Calculated properties

formula  symmetry  system  method  result
Hf2ZrCN2  No. 107  -  vdW-DF3-opt1  average DOS within approximately ±0.2 eV of the Fermi level 0.246 states/eV per atom
NbMo5PtAl  Pmm2  -  DFT-PBEsol  average DOS within approximately ±0.2 eV of the Fermi level 0.864 states/eV per atom; VRH shear modulus G 118.4 GPa; isotropic Young's modulus in the Voigt–Reuss–Hill (VRH) scheme 307.4 GPa; Poisson's ratio νH in the Hill approximation 0.298; longitudinal sound velocity vl (polycrystalline) 6.186 km/s; polycrystalline shear wave velocity 3.320 km/s
PdNiGe  No. 129  +0.5% uniaxial strain along [001]  DFT-PBEsol  average DOS within approximately ±0.2 eV of the Fermi level 0.170 states/eV per atom; orientationally averaged unscreened plasma frequency 3.313 eV; unscreened plasma energy in the basal plane 3.361 eV; unscreened plasma frequency along c 3.215 eV; product of resistivity and electron mean free path, averaged over directions 27.97 10⁻¹⁶ Ω m²; in-plane ρλ product 26.25 10⁻¹⁶ Ω m²
rocksalt indium(III) phosphide  No. 225  -1.5% uniaxial strain along [111]  DFT (LDA)  average DOS within approximately ±0.2 eV of the Fermi level 0.545 states/eV per atom; average electron speed at the Fermi level 7.536 10⁵ m/s; energy difference ΔE with respect to the unstrained lattice 1.343 meV per atom; applied uniaxial stress (σ > 0 for tension) -1.444 GPa
Si3C2Ge  I-4m2  -  DFT-r2SCAN  average DOS within approximately ±0.2 eV of the Fermi level 0.183 states/eV per atom; orientationally averaged unscreened plasma frequency 3.810 eV; unscreened plasma energy in the basal plane 4.545 eV; unscreened plasma frequency along c 1.497 eV; product of resistivity and electron mean free path, averaged over directions 22.69 10⁻¹⁶ Ω m²; in-plane ρλ product 16.08 10⁻¹⁶ Ω m²
Sc2Ge  No. 194  -  DFT-r2SCAN  average DOS within approximately ±0.2 eV of the Fermi level 1.332 states/eV per atom
WTiS2Se2  P-6m2  on the lattice of WNbS2Se2  r²SCAN+D3(BJ)  average DOS within approximately ±0.2 eV of the Fermi level 0.153 states/eV per atom
NbMnRuIr  No. 216  +0.5% biaxial strain in the (111) plane  DFT (LDA)  average DOS within approximately ±0.2 eV of the Fermi level 0.447 states/eV per atom; average electron speed at the Fermi level 3.932 10⁵ m/s; spin polarization near the Fermi level 29.32 %; largest local magnetic moment (spin contribution) 3.561 μ_B
CrIr3  No. 221  -  r²SCAN+SOC  average DOS within approximately ±0.2 eV of the Fermi level 0.688 states/eV per atom; largest local magnetic moment (spin contribution) 2.464 μ_B; highest atom-resolved orbital moment mL in absolute value 0.093 μ_B
SrPt3Al2  No. 191  -  DFT-r2SCAN  average DOS within approximately ±0.2 eV of the Fermi level 0.263 states/eV per atom
B27 titanium monosilicide  -  +1.6% biaxial strain in the (100) plane  v2-sregTM  average DOS within approximately ±0.2 eV of the Fermi level 0.304 states/eV per atom
Hf2AlSi2  Immm  +1.6% biaxial strain in the (010) plane  SG4  average DOS within approximately ±0.2 eV of the Fermi level 0.417 states/eV per atom; energy difference ΔE with respect to the unstrained lattice 6.674 meV per atom; mean in-plane stress σ∥ (positive = tensile) 3.926 GPa